Calculated properties

At the level of a mean-field microkinetic model on r²SCAN+rVV10//rev-vdW-DF2 (worse than guessing on published processes), thermal ALD of Ru on Ru(10-11) from Ru(C2H5)Cp(CO)2, then H2 (doses: 10 Pa for 2 s then 100 Pa for 10 s, with 5 s purges) (remark: this model missed its lab check; the model has no sink for the precursor's carbon, so any that stays limits growth; no growth of Ru, with solid C favoured; that may be false, as this functional puts deposition too far uphill) shows a net Ru growth per cycle (100 °C) of 0.00 atoms/nm², a net Ru growth per cycle (200 °C) of 0.00 atoms/nm², a net Ru growth per cycle (300 °C) of 0.00 atoms/nm² and a net Ru growth per cycle (400 °C) of 0.018 atoms/nm².